Q: What does r²SCAN+rVV10 give for TiP$_2$S$_6$ (#43)?
A: The n-type DOS effective mass is 6.9 mₑ, the 300 K effective density of conduction-band states N$_C$ is 4.5e+20 cm⁻³, the splitting between the lowest and second-lowest conduction bands is 0.00 eV, the m$_h$* is 1.9 mₑ, the effective hole mass for density of states calculations is 4.5 mₑ and the 300 K effective density of valence-band states N$_V$ is 2.4e+20 cm⁻³.

Task: estimate the r2SCAN meta-GGA result for KP$_4$N$_7$ (#62).
Answer: n-type DOS effective mass 1.4 mₑ, 300 K effective density of conduction-band states N$_C$ 4.4e+19 cm⁻³, splitting between the lowest and second-lowest conduction bands 0.16 eV, m$_h$* 2.3 mₑ, effective hole mass for density of states calculations 5.7 mₑ and 300 K effective density of valence-band states N$_V$ 3.4e+20 cm⁻³

Task: estimate the r²SCAN+rVV10 result for C$_{11}$H$_{12}$ClN$_3$S$_2$ (#2).
Answer: n-type DOS effective mass 6.6 mₑ, 300 K effective density of conduction-band states N$_C$ 4.2e+20 cm⁻³, splitting between the lowest and second-lowest conduction bands 0.08 eV, m$_h$* 2.6 mₑ, effective hole mass for density of states calculations 4.3 mₑ and 300 K effective density of valence-band states N$_V$ 2.2e+20 cm⁻³

Q: What does r²SCAN+rVV10 give for KCmTe$_2$ (#166)?
A: The n-type DOS effective mass is 1.2 mₑ, the 300 K effective density of conduction-band states N$_C$ is 3.3e+19 cm⁻³, the energy difference from the first conduction band to the next with the same spin is 0.03 eV, the m$_h$* is 0.61 mₑ, the effective hole mass for density of states calculations is 0.89 mₑ and the 300 K effective density of valence-band states N$_V$ is 2.1e+19 cm⁻³.